Computed values

At the LAK level, Se substituting for As (site 3 of 5) in Al8P3As5 (Cm) (1 in 10) (remark: doubtful) shows a total magnetic moment per cell of 0.340 μ_B and a maximum spin magnetic moment on a single atom of 0.008 μ_B.

According to PBE+U, substitutional Nb on the Ti site (Nb_Ti) in tetragonal PbTiO₃ (P4mm, no. 99) (under +2% of biaxial strain in the (001) plane, 1 in 8) (remark: doubtful) has a total magnetic moment per cell of 0.111 μ_B and a maximum spin magnetic moment on a single atom of 0.017 μ_B.

According to DFT (PBE), the neutral O self-interstitial (Oᵢ) in ilmenite-type MnSnO₃ (40-atom cell) (remark: doubtful: the k-mesh, or the interpolation on it, may be too coarse) has a total magnetic moment per cell of 0.074 μ_B.

According to DFT (PBEsol), substitutional B on the Si site (B_Si) in cubic HfSiO₄ (F-43m, no. 216) (1 in 4) has a total magnetic moment per cell of 1 μ_B and a maximum spin magnetic moment on a single atom of 0.123 μ_B.

According to WC, a neutral Cd vacancy (site 2 of 3) in Cd3Al2SnO8 (Cm) (28-atom cell) has a total magnetic moment per cell of 2.002 μ_B and a maximum spin magnetic moment on a single atom of 0.174 μ_B.

At the DFT (PBEsol) level, substitutional P on the S site (P_S) (site 2 of 2) in 4H-ZnS (1 in 16) (remark: doubtful: the moment doesn't fit the electron count, so bands are partly filled on this k-mesh) shows a total magnetic moment per cell of 0.563 μ_B and a maximum spin magnetic moment on a single atom of 0.119 μ_B.

According to DFT (PBE), substitutional As on the O site (As_O) in sinoite (Si₂N₂O) (1 in 6) has a total magnetic moment per cell of 1 μ_B and a maximum spin magnetic moment on a single atom of 0.922 μ_B.

According to TASK, substitutional Zn on the Al site (Zn_Al) in rhombohedral GaAlO₃ (R32, no. 155) (25% Zn) has a total magnetic moment per cell of 1 μ_B and a maximum spin magnetic moment on a single atom of 0.118 μ_B.

At the LAK level, a neutral Cr-on-Cu antisite defect (Cr_Cu) in monoclinic CuCrO₂ (C2/m, no. 12) (32-atom cell) shows a total magnetic moment per cell of 5 μ_B and a maximum spin magnetic moment on a single atom of 3.963 μ_B.

According to DFT (PBEsol), substitutional N on the O site (N_O) (4-fold site) in tetragonal Na₂Zn₂O₃ (P4₃2₁2, no. 96) (1 in 12) has a total magnetic moment per cell of 0.998 μ_B and a maximum spin magnetic moment on a single atom of 0.494 μ_B.

According to r2SCAN meta-GGA, Hg substituting for Al in Al2AsPO8 (I-4) (1 in 4) has a total magnetic moment per cell of 1 μ_B and a maximum spin magnetic moment on a single atom of 0.211 μ_B.

At the PBE+D3 level, a neutral vacancy on the N sublattice (V_N) (next to 1 Ge and 2 Si) in tetragonal GeSi₅N₈ (I-4, no. 82) (28-atom cell) shows a total magnetic moment per cell of 1 μ_B and a maximum spin magnetic moment on a single atom of 0.421 μ_B.

According to r2SCAN meta-GGA, substitutional P on the O site (P_O) in ilmenite MgTiO₃ (8.33% P) has a total magnetic moment per cell of 0.999 μ_B and a maximum spin magnetic moment on a single atom of 0.378 μ_B.

According to DFT (PBE), a neutral N vacancy (site 3 of 4) in Ge3N4 (P31c) (28-atom cell) (remark: doubtful: the moment doesn't fit the electron count, so bands are partly filled on this k-mesh) has a total magnetic moment per cell of 0.551 μ_B and a maximum spin magnetic moment on a single atom of 0.069 μ_B.

According to DFT (PBEsol), substitutional P on the O site (P_O) (2-fold site) in orthorhombic VO₂ (Pnma, no. 62) (1 in 16) (remark: doubtful: the moment doesn't fit the electron count, so bands are partly filled on this k-mesh) has a total magnetic moment per cell of 6.79 μ_B and a maximum spin magnetic moment on a single atom of 0.723 μ_B.

According to DFT (PBEsol), substitutional vanadium on the Ti site in pyrochlore La₂Ti₂O₇ (1 in 8) has a total magnetic moment per cell of 1 μ_B and a maximum spin magnetic moment on a single atom of 0.761 μ_B.